Simulation summary

Formula & System & Method & Remark & Electron-impact ionization rate coefficient (Maxwellian electrons, kT = 2 eV) [m³/s] & Electron-impact ionization rate coefficient (Maxwellian electrons, kT = 3 eV) [m³/s] & Electron-impact ionization rate coefficient (Maxwellian electrons, kT = 5 eV) [m³/s] & Electron-impact ionization rate coefficient (Maxwellian electrons, kT = 10 eV) [m³/s] \\
\hline
gaseous SiMe(OEt)2 & name: diethoxo(methyl)silicon & binary-encounter-Bethe (BEB) theory on G0W0 levels//ωB97X-D3(BJ) & not checked against measurements & 5.7e-16 & 4.2e-15 & 2.7e-14 & 1.4e-13 \\
gaseous PtMe2(PMe3) & name: dimethyl(trimethylphosphine)platinum & binary-encounter-Bethe (BEB) theory on Hartree-Fock orbitals with an ωB97M-V threshold & not checked against measurements & 1e-15 & 6.6e-15 & 3.8e-14 & 1.8e-13 \\
gaseous MoF3Cl3 & name: trichlorotrifluoromolybdenum & binary-encounter-Bethe (BEB) theory on G0W0 levels//ωB97X-D3(BJ) & not checked against measurements & 1.8e-16 & 2e-15 & 1.7e-14 & 1e-13 \\
gaseous TaF2(NH2) & name: amidodifluorotantalum & binary-encounter-Bethe (BEB) theory on G0W0 levels//ωB97X-D3(BJ) & not checked against measurements & 1.2e-15 & 5.2e-15 & 2.1e-14 & 8.3e-14 \\
gaseous WCl5(OMe2) & name: pentachloro(dimethyl ether)tungsten & binary-encounter-Bethe (BEB) theory on G0W0 levels//ωB97X-D3(BJ) & not checked against measurements & 7.3e-16 & 6.3e-15 & 4.2e-14 & 2.2e-13 \\
gaseous FeF2(CO)3 & name: tricarbonyldifluoroiron & binary-encounter-Bethe (BEB) theory on G0W0 levels//ωB97X-D3(BJ) & not checked against measurements & 1.5e-16 & 1.4e-15 & 1.1e-14 & 7.3e-14 \\
gaseous Mo(NtBu)2 & name: bis(tert-butylimido)molybdenum & binary-encounter-Bethe (BEB) theory on G0W0 levels//ωB97X-D3(BJ) & not checked against measurements; a ground state's spin is unsure & 1.7e-15 & 1e-14 & 5.7e-14 & 2.6e-13 \\
gaseous SbH2(SH) & name: dihydrido(sulfanyl)antimony & binary-encounter-Bethe (BEB) theory on G0W0 levels//ωB97X-D3(BJ) & not checked against measurements & 4.8e-16 & 3.5e-15 & 2e-14 & 8.9e-14 \\
gaseous SiH3CH2SiH2Me & name: 1,3-disilabutane & binary-encounter-Bethe (BEB) theory on G0W0 levels//ωB97X-D3(BJ) & not checked against measurements & 2.7e-16 & 2.7e-15 & 2e-14 & 1.1e-13 \\
gaseous Ta(SiMe3)F4 & name: tetrafluoro(trimethylsilyl)tantalum & binary-encounter-Bethe (BEB) theory on G0W0 levels//ωB97X-D3(BJ) & not checked against measurements & 3.1e-16 & 2.9e-15 & 2.2e-14 & 1.3e-13 \\
gaseous BH2(NHMe) & name: (methylamino)borane & binary-encounter-Bethe (BEB) theory on G0W0 levels//ωB97X-D3(BJ) & not checked against measurements & 1.3e-16 & 1.3e-15 & 9.4e-15 & 5.3e-14 \\
gaseous GeMeF & name: fluoro(methyl)germanium & binary-encounter-Bethe (BEB) theory on G0W0 levels//ωB97X-D3(BJ) & not checked against measurements & 2.2e-16 & 1.7e-15 & 1e-14 & 5.3e-14 \\